First-principles data

Ca$_{2}$(SO$_{3}$)(SO$_{4}$) in P$\bar{1}$, holes | r²SCAN + spin-orbit coupling (remark: The holes are so heavy that they may hop rather than move in bands, which the calculation assumes) | Seebeck coefficient (1e+18 cm⁻³ doping, 300 K): 694 μV K⁻¹ | Seebeck coefficient (1e+19 cm⁻³ doping, 300 K): 495 μV K⁻¹ | Seebeck coefficient (1e+20 cm⁻³ doping, 300 K): 298 μV K⁻¹ | Seebeck coefficient (1e+21 cm⁻³ doping, 300 K): 107 μV K⁻¹
CuAlGeTe$_{4}$ in I$\bar{4}$, holes | HSE06 + spin-orbit coupling | Seebeck coefficient (1e+18 cm⁻³ doping, 300 K): 359 μV K⁻¹ | Seebeck coefficient (1e+19 cm⁻³ doping, 300 K): 193 μV K⁻¹ | Seebeck coefficient (1e+20 cm⁻³ doping, 300 K): 99 μV K⁻¹ | Seebeck coefficient (1e+21 cm⁻³ doping, 300 K): 39 μV K⁻¹
AgPSe$_{3}$F$_{6}$ in C2/m, n-type carriers | HSE06 + spin-orbit coupling | Seebeck coefficient (1e+18 cm⁻³ doping, 300 K): -601 μV K⁻¹ | Seebeck coefficient (1e+19 cm⁻³ doping, 300 K): -404 μV K⁻¹ | Seebeck coefficient (1e+20 cm⁻³ doping, 300 K): -211 μV K⁻¹ | Seebeck coefficient (1e+21 cm⁻³ doping, 300 K): -55 μV K⁻¹
C$_{10}$H$_{16}$O$_{10}$Zn in P$\bar{1}$, holes | HSE06 + spin-orbit coupling (remark: The holes are so heavy that they may hop rather than move in bands, which the calculation assumes) | Seebeck coefficient (1e+18 cm⁻³ doping, 300 K): 676 μV K⁻¹ | Seebeck coefficient (1e+19 cm⁻³ doping, 300 K): 477 μV K⁻¹ | Seebeck coefficient (1e+20 cm⁻³ doping, 300 K): 280 μV K⁻¹ | Seebeck coefficient (1e+21 cm⁻³ doping, 300 K): 91 μV K⁻¹
AgSn$_{2}$TeS$_{3}$ in R$\bar{3}$m, n-type carriers | HSE06 + spin-orbit coupling | Seebeck coefficient (1e+18 cm⁻³ doping, 300 K): -441 μV K⁻¹ | Seebeck coefficient (1e+19 cm⁻³ doping, 300 K): -283 μV K⁻¹ | Seebeck coefficient (1e+20 cm⁻³ doping, 300 K): -153 μV K⁻¹ | Seebeck coefficient (1e+21 cm⁻³ doping, 300 K): -36 μV K⁻¹
Tl$_{6}$TeO$_{12}$ in R$\bar{3}$, n-type carriers | r²SCAN + spin-orbit coupling (remark: The undoped crystal's own electrons and holes change the coefficient by 10 μV/K or more up to 10¹⁸ per cm³ at 300 K, up to 10¹⁹ at 600 K and up to 10¹⁹ at 900 K, and the second set's often at heavier doping and lower temperature too. Those values hang on the gap, and on giving electrons and holes the same relaxation time. r2SCAN usually makes a gap too narrow. HSE06 gives these bands a gap of 0.81 eV) | Seebeck coefficient (1e+18 cm⁻³ doping, 300 K): -125 μV K⁻¹ | Seebeck coefficient (1e+19 cm⁻³ doping, 300 K): -92 μV K⁻¹ | Seebeck coefficient (1e+20 cm⁻³ doping, 300 K): -24 μV K⁻¹
PbCl2-type ThS2 in Pnma, electrons | HSE06 + spin-orbit coupling | Seebeck coefficient (1e+18 cm⁻³ doping, 300 K): -440 μV K⁻¹ | Seebeck coefficient (1e+19 cm⁻³ doping, 300 K): -246 μV K⁻¹ | Seebeck coefficient (1e+20 cm⁻³ doping, 300 K): -85 μV K⁻¹
Cu2InAlS4 in I-42m, holes | HSE06 + spin-orbit coupling | Seebeck coefficient (1e+18 cm⁻³ doping, 300 K): 570 μV K⁻¹ | Seebeck coefficient (1e+19 cm⁻³ doping, 300 K): 374 μV K⁻¹ | Seebeck coefficient (1e+20 cm⁻³ doping, 300 K): 195 μV K⁻¹ | Seebeck coefficient (1e+21 cm⁻³ doping, 300 K): 79 μV K⁻¹
CdGaON in Pca21, holes | r²SCAN + spin-orbit coupling (remark: The undoped crystal's own electrons and holes change the coefficient by 10 μV/K or more up to 10¹⁸ per cm³ at 900 K, and the second set's often at heavier doping and lower temperature too. Those values hang on the gap, and on giving electrons and holes the same relaxation time. r2SCAN usually makes a gap too narrow. HSE06 gives these bands a gap of 1.64 eV) | Seebeck coefficient (1e+18 cm⁻³ doping, 300 K): 617 μV K⁻¹ | Seebeck coefficient (1e+19 cm⁻³ doping, 300 K): 420 μV K⁻¹ | Seebeck coefficient (1e+20 cm⁻³ doping, 300 K): 227 μV K⁻¹ | Seebeck coefficient (1e+21 cm⁻³ doping, 300 K): 73 μV K⁻¹
VRuAs in F$\bar{4}$3m, n-type carriers | HSE06 + spin-orbit coupling | Seebeck coefficient (1e+18 cm⁻³ doping, 300 K): -605 μV K⁻¹ | Seebeck coefficient (1e+19 cm⁻³ doping, 300 K): -408 μV K⁻¹ | Seebeck coefficient (1e+20 cm⁻³ doping, 300 K): -217 μV K⁻¹ | Seebeck coefficient (1e+21 cm⁻³ doping, 300 K): -87 μV K⁻¹
Ba2ScGaO5 in Imma, holes | r²SCAN + spin-orbit coupling | Seebeck coefficient (1e+18 cm⁻³ doping, 300 K): 596 μV K⁻¹ | Seebeck coefficient (1e+19 cm⁻³ doping, 300 K): 398 μV K⁻¹ | Seebeck coefficient (1e+20 cm⁻³ doping, 300 K): 208 μV K⁻¹ | Seebeck coefficient (1e+21 cm⁻³ doping, 300 K): 78 μV K⁻¹
ordered Ca$_{2}$Ge$_{0.5}$Si$_{0.5}$ in R$\bar{3}$m, n-type carriers | r²SCAN + spin-orbit coupling (remark: The undoped crystal's own electrons and holes change the coefficient by 10 μV/K or more up to 10¹⁸ per cm³ at 600 K and up to 10¹⁹ at 900 K, and the second set's often at heavier doping and lower temperature too. Those values hang on the gap, and on giving electrons and holes the same relaxation time. r2SCAN usually makes a gap too narrow. HSE06 gives these bands a gap of 0.99 eV) | Seebeck coefficient (1e+18 cm⁻³ doping, 300 K): -487 μV K⁻¹ | Seebeck coefficient (1e+19 cm⁻³ doping, 300 K): -292 μV K⁻¹ | Seebeck coefficient (1e+20 cm⁻³ doping, 300 K): -122 μV K⁻¹ | Seebeck coefficient (1e+21 cm⁻³ doping, 300 K): -36 μV K⁻¹
strontium titanium oxide in Imma, n-type carriers | HSE06 + spin-orbit coupling | Seebeck coefficient (1e+18 cm⁻³ doping, 300 K): -597 μV K⁻¹ | Seebeck coefficient (1e+19 cm⁻³ doping, 300 K): -400 μV K⁻¹ | Seebeck coefficient (1e+20 cm⁻³ doping, 300 K): -213 μV K⁻¹ | Seebeck coefficient (1e+21 cm⁻³ doping, 300 K): -77 μV K⁻¹
SrAg$_{2}$Te$_{2}$ in P$\bar{3}$m1, n-type carriers | HSE06 + spin-orbit coupling | Seebeck coefficient (1e+18 cm⁻³ doping, 300 K): -246 μV K⁻¹ | Seebeck coefficient (1e+19 cm⁻³ doping, 300 K): -89 μV K⁻¹ | Seebeck coefficient (1e+20 cm⁻³ doping, 300 K): -25 μV K⁻¹
Sr5Ga6O14 in P21/c, electrons | HSE06 + spin-orbit coupling | Seebeck coefficient (1e+18 cm⁻³ doping, 300 K): -365 μV K⁻¹ | Seebeck coefficient (1e+19 cm⁻³ doping, 300 K): -179 μV K⁻¹ | Seebeck coefficient (1e+20 cm⁻³ doping, 300 K): -52 μV K⁻¹
ScSb$_{3}$Te$_{6}$ in R$\bar{3}$m, holes | HSE06 + spin-orbit coupling | Seebeck coefficient (1e+18 cm⁻³ doping, 300 K): 516 μV K⁻¹ | Seebeck coefficient (1e+19 cm⁻³ doping, 300 K): 323 μV K⁻¹ | Seebeck coefficient (1e+20 cm⁻³ doping, 300 K): 170 μV K⁻¹ | Seebeck coefficient (1e+21 cm⁻³ doping, 300 K): 56 μV K⁻¹
γ-tin(II) fluoride, holes | r²SCAN + spin-orbit coupling | Seebeck coefficient (1e+18 cm⁻³ doping, 300 K): 545 μV K⁻¹ | Seebeck coefficient (1e+19 cm⁻³ doping, 300 K): 348 μV K⁻¹ | Seebeck coefficient (1e+20 cm⁻³ doping, 300 K): 164 μV K⁻¹ | Seebeck coefficient (1e+21 cm⁻³ doping, 300 K): 50 μV K⁻¹
CaAl2Si2-type BaCd$_{2}$As$_{2}$ in P$\bar{3}$m1, n-type carriers | r²SCAN + spin-orbit coupling (remark: The undoped crystal's own electrons and holes change the coefficient by 10 μV/K or more up to 10¹⁸ per cm³ at 900 K, and the second set's often at heavier doping and lower temperature too. Those values hang on the gap, and on giving electrons and holes the same relaxation time. r2SCAN usually makes a gap too narrow. HSE06 gives these bands a gap of 0.88 eV) | Seebeck coefficient (1e+18 cm⁻³ doping, 300 K): -378 μV K⁻¹ | Seebeck coefficient (1e+19 cm⁻³ doping, 300 K): -187 μV K⁻¹ | Seebeck coefficient (1e+20 cm⁻³ doping, 300 K): -46 μV K⁻¹
ZnIn2Se2S2 in P1, electrons | r²SCAN + spin-orbit coupling | Seebeck coefficient (1e+18 cm⁻³ doping, 300 K): -279 μV K⁻¹ | Seebeck coefficient (1e+19 cm⁻³ doping, 300 K): -110 μV K⁻¹ | Seebeck coefficient (1e+20 cm⁻³ doping, 300 K): -30 μV K⁻¹
La$_{2}$PdS$_{3}$ in C2/c, holes | r²SCAN + spin-orbit coupling | Seebeck coefficient (1e+18 cm⁻³ doping, 300 K): 596 μV K⁻¹ | Seebeck coefficient (1e+19 cm⁻³ doping, 300 K): 399 μV K⁻¹ | Seebeck coefficient (1e+20 cm⁻³ doping, 300 K): 207 μV K⁻¹ | Seebeck coefficient (1e+21 cm⁻³ doping, 300 K): 42 μV K⁻¹
Y$_{4}$Te$_{3}$S$_{4}$ in C2/m, n-type carriers | r²SCAN + spin-orbit coupling | Seebeck coefficient (1e+18 cm⁻³ doping, 300 K): -557 μV K⁻¹ | Seebeck coefficient (1e+19 cm⁻³ doping, 300 K): -365 μV K⁻¹ | Seebeck coefficient (1e+20 cm⁻³ doping, 300 K): -208 μV K⁻¹ | Seebeck coefficient (1e+21 cm⁻³ doping, 300 K): -63 μV K⁻¹
K$_{2}$CuTaSe$_{4}$ in Fddd, n-type carriers | r²SCAN + spin-orbit coupling | Seebeck coefficient (1e+18 cm⁻³ doping, 300 K): -662 μV K⁻¹ | Seebeck coefficient (1e+19 cm⁻³ doping, 300 K): -464 μV K⁻¹ | Seebeck coefficient (1e+20 cm⁻³ doping, 300 K): -268 μV K⁻¹ | Seebeck coefficient (1e+21 cm⁻³ doping, 300 K): -90 μV K⁻¹
HfCoAs in Pnma, n-type carriers | r²SCAN + spin-orbit coupling (remark: The undoped crystal's own electrons and holes change the coefficient by 10 μV/K or more up to 10²⁰ per cm³ at 300 K, up to 10²¹ at 600 K and up to 10²¹ at 900 K, and the second set's often at heavier doping and lower temperature too. Those values hang on the overlap, and on giving electrons and holes the same relaxation time. r2SCAN can close a real gap. HSE06 gives these bands no gap) | Seebeck coefficient (1e+18 cm⁻³ doping, 300 K): -33 μV K⁻¹ | Seebeck coefficient (1e+19 cm⁻³ doping, 300 K): -35 μV K⁻¹ | Seebeck coefficient (1e+20 cm⁻³ doping, 300 K): -48 μV K⁻¹ | Seebeck coefficient (1e+21 cm⁻³ doping, 300 K): -32 μV K⁻¹
rubidium beryllium fluoroborate in R32, n-type carriers | r²SCAN + spin-orbit coupling | Seebeck coefficient (1e+18 cm⁻³ doping, 300 K): -417 μV K⁻¹ | Seebeck coefficient (1e+19 cm⁻³ doping, 300 K): -226 μV K⁻¹ | Seebeck coefficient (1e+20 cm⁻³ doping, 300 K): -75 μV K⁻¹
Ca$_{3}$GaN$_{3}$ in P6$_{3}$/m, holes | r²SCAN + spin-orbit coupling (remark: The undoped crystal's own electrons and holes change the coefficient by 10 μV/K or more up to 10¹⁸ per cm³ at 900 K, and the second set's often at heavier doping and lower temperature too. Those values hang on the gap, and on giving electrons and holes the same relaxation time. r2SCAN usually makes a gap too narrow. HSE06 gives these bands a gap of 1.86 eV) | Seebeck coefficient (1e+18 cm⁻³ doping, 300 K): 675 μV K⁻¹ | Seebeck coefficient (1e+19 cm⁻³ doping, 300 K): 476 μV K⁻¹ | Seebeck coefficient (1e+20 cm⁻³ doping, 300 K): 278 μV K⁻¹ | Seebeck coefficient (1e+21 cm⁻³ doping, 300 K): 93 μV K⁻¹
Bi$_{3}$InS$_{6}$ in Cmc2$_{1}$, n-type carriers | r²SCAN + spin-orbit coupling (remark: The undoped crystal's own electrons and holes change the coefficient by 10 μV/K or more up to 10¹⁸ per cm³ at 900 K, and the second set's often at heavier doping and lower temperature too. Those values hang on the gap, and on giving electrons and holes the same relaxation time. r2SCAN usually makes a gap too narrow. HSE06 gives these bands a gap of 1.46 eV) | Seebeck coefficient (1e+18 cm⁻³ doping, 300 K): -560 μV K⁻¹ | Seebeck coefficient (1e+19 cm⁻³ doping, 300 K): -364 μV K⁻¹ | Seebeck coefficient (1e+20 cm⁻³ doping, 300 K): -182 μV K⁻¹ | Seebeck coefficient (1e+21 cm⁻³ doping, 300 K): -50 μV K⁻¹
C$_{4}$H$_{7}$N$_{8}$NaO$_{3}$ in P$\bar{1}$, n-type carriers | HSE06 + spin-orbit coupling | Seebeck coefficient (1e+18 cm⁻³ doping, 300 K): -669 μV K⁻¹ | Seebeck coefficient (1e+19 cm⁻³ doping, 300 K): -471 μV K⁻¹ | Seebeck coefficient (1e+20 cm⁻³ doping, 300 K): -273 μV K⁻¹ | Seebeck coefficient (1e+21 cm⁻³ doping, 300 K): -84 μV K⁻¹
C$_{20}$H$_{12}$FeN$_{8}$Pd in P$\bar{1}$, n-type carriers | r²SCAN + spin-orbit coupling (remark: The undoped crystal's own electrons and holes change the coefficient by 10 μV/K or more up to 10¹⁸ per cm³ at 900 K, and the second set's often at heavier doping and lower temperature too. Those values hang on the gap, and on giving electrons and holes the same relaxation time. r2SCAN usually makes a gap too narrow. HSE06 gives these bands a gap of 2.87 eV; The electrons are so heavy that they may hop rather than move in bands, which the calculation assumes) | Seebeck coefficient (1e+18 cm⁻³ doping, 300 K): -744 μV K⁻¹ | Seebeck coefficient (1e+19 cm⁻³ doping, 300 K): -545 μV K⁻¹ | Seebeck coefficient (1e+20 cm⁻³ doping, 300 K): -345 μV K⁻¹ | Seebeck coefficient (1e+21 cm⁻³ doping, 300 K): -130 μV K⁻¹
BaSb$_{2}$Xe$_{5}$F$_{22}$ in Fmmm, holes | r²SCAN + spin-orbit coupling (remark: The holes are so heavy that they may hop rather than move in bands, which the calculation assumes) | Seebeck coefficient (1e+18 cm⁻³ doping, 300 K): 682 μV K⁻¹ | Seebeck coefficient (1e+19 cm⁻³ doping, 300 K): 483 μV K⁻¹ | Seebeck coefficient (1e+20 cm⁻³ doping, 300 K): 284 μV K⁻¹ | Seebeck coefficient (1e+21 cm⁻³ doping, 300 K): 69 μV K⁻¹
Sr2Sb2O7 in Imma, holes | r²SCAN + spin-orbit coupling | Seebeck coefficient (1e+18 cm⁻³ doping, 300 K): 656 μV K⁻¹ | Seebeck coefficient (1e+19 cm⁻³ doping, 300 K): 458 μV K⁻¹ | Seebeck coefficient (1e+20 cm⁻³ doping, 300 K): 265 μV K⁻¹ | Seebeck coefficient (1e+21 cm⁻³ doping, 300 K): 95 μV K⁻¹
Sr$_{2}$WN$_{3}$ in P$\bar{1}$, n-type carriers | HSE06 + spin-orbit coupling | Seebeck coefficient (1e+18 cm⁻³ doping, 300 K): -515 μV K⁻¹ | Seebeck coefficient (1e+19 cm⁻³ doping, 300 K): -318 μV K⁻¹ | Seebeck coefficient (1e+20 cm⁻³ doping, 300 K): -139 μV K⁻¹ | Seebeck coefficient (1e+21 cm⁻³ doping, 300 K): -35 μV K⁻¹
gamma-barium aluminum pentafluoride, n-type carriers | r²SCAN + spin-orbit coupling | Seebeck coefficient (1e+18 cm⁻³ doping, 300 K): -407 μV K⁻¹ | Seebeck coefficient (1e+19 cm⁻³ doping, 300 K): -216 μV K⁻¹ | Seebeck coefficient (1e+20 cm⁻³ doping, 300 K): -70 μV K⁻¹